First-principles data

Ni substituting for Mn in CaMnAsBi (I-4m2) (under +3% of biaxial strain in the (001) plane (on the ordered crystal's own axes), 1 in 10) was studied in DFT-PBE, where its a-axis lattice constant equals 4.465 angstrom, its lattice constant c equals 20.17 angstrom, its avg. dopant–NN distance (4 neighbors) equals 2.518 angstrom and its per-atom volume change ΔV/V0 equals -0.616 %.

The (110) surface of TiAu2 (I4/mmm) (4.8 Å film) was studied in DFT (LDA) (remark: doubtful), where its work function Φ equals 4.88 eV.